WC-type niobium mononitride, +2% biaxial strain in the (0001) plane, other dimensions held | PET-MAD-S 1.6 (machine-learned potential) | lowest zone-center optical phonon frequency (negative if imaginary) 482.1 1/cm
HfZrSi2O8 [I-4m2] | LDA | lowest zone-center optical phonon frequency (negative if imaginary) 127.8 1/cm
CoNi₂B₃ [Amm2, orthorhombic] | SevenNet-l3i5 (machine-learned potential) | lowest zone-center optical phonon frequency (negative if imaginary) 91.94 1/cm
312 MAX phase Ti₃C₂Ge | PBEsol | lowest zone-center optical phonon frequency (negative if imaginary) 85.89 1/cm
Ni3Al [Fm-3m], at 6 GPa | PBEsol | lowest zone-center optical phonon frequency (negative if imaginary) 205.6 1/cm
half-Heusler yttrium platinum bismuthide, +2% uniaxial strain along [111] | PBE | lowest zone-center optical phonon frequency (negative if imaginary) 100.8 1/cm
hexagonal chromium disilicide, -1.2% uniaxial strain along [0001] | PBE | lowest zone-center optical phonon frequency (negative if imaginary) 203.5 1/cm
ScAlNb2O8 [Cm] | MACE-MPA-0 (machine-learned potential) | lowest zone-center optical phonon frequency (negative if imaginary) 98.50 1/cm
MgHgZn4S6 [R3m] | PET-OMat-S (machine-learned potential) | lowest zone-center optical phonon frequency (negative if imaginary) 28.45 1/cm
InSbSTe₂ [R3m, rhombohedral], on the lattice of BiSbSTe2 | PBE+D3(BJ) | lowest zone-center optical phonon frequency (negative if imaginary) 29.27 1/cm
GeHfO₄ [Cmmm, orthorhombic] | SevenNet-l3i5 (machine-learned potential) | lowest zone-center optical phonon frequency (negative if imaginary) 136.3 1/cm
ordered Na₀.₅Li₀.₅S [P6₃/mmc, hexagonal] | SevenNet-l3i5 (machine-learned potential) | lowest zone-center optical phonon frequency (negative if imaginary) 43.07 1/cm
wurtzite cadmium telluride | PBE | lowest zone-center optical phonon frequency (negative if imaginary) 28.39 1/cm
LiAgO [F4̄3m, cubic] | MACE-MPA-0 (machine-learned potential) | lowest zone-center optical phonon frequency (negative if imaginary) 95.62 1/cm
TaSi [Cmmm, orthorhombic] | r²SCAN | lowest zone-center optical phonon frequency (negative if imaginary) -97.06 1/cm
Sc2InGaS6 [R3] | SevenNet-0 (machine-learned potential) | lowest zone-center optical phonon frequency (negative if imaginary) 74.15 1/cm
V₄In₂BO [P3̄m1, trigonal] | PET-OMat-S (machine-learned potential) (remark: doubtful: it relaxed to a cell whose proportions differ from the given one's by over 8%) | lowest zone-center optical phonon frequency (negative if imaginary) -270.6 1/cm
NaIrSi₃ [I4mm, tetragonal] | SevenNet-0 (machine-learned potential) (remark: doubtful: it relaxed to a cell whose proportions differ from the given one's by over 8%) | lowest zone-center optical phonon frequency (negative if imaginary) 80.31 1/cm
PtNiCu2 [R-3m] | MACE-MPA-0 (machine-learned potential) | lowest zone-center optical phonon frequency (negative if imaginary) 62.63 1/cm
CuAu-ordered copper indium telluride [P4̄m2, tetragonal] | rev-vdW-DF2 | lowest zone-center optical phonon frequency (negative if imaginary) 40.01 1/cm
rock-salt aluminum nitride, -1.6% biaxial strain in the (111) plane | PET-MAD-S 1.6 (machine-learned potential) | lowest zone-center optical phonon frequency (negative if imaginary) 486.8 1/cm
Ti₃PtSi₄ [Pm, monoclinic] | MACE-MPA-0 (machine-learned potential) | lowest zone-center optical phonon frequency (negative if imaginary) 69.55 1/cm
ordered Si₀.₅Ge₀.₅O₂ [Cmmm, orthorhombic], -0.75% biaxial strain in the (001) plane | PBEsol | lowest zone-center optical phonon frequency (negative if imaginary) 179.3 1/cm | ⟨ε_∞⟩ 3.868 | long-wavelength refractive index n_∞ averaged over polarisation directions 1.967
GaAl₂PAs₂ [I4̄m2, tetragonal], +1% biaxial strain in the (001) plane | GFN1-xTB (tight binding) | lowest zone-center optical phonon frequency (negative if imaginary) 65.01 1/cm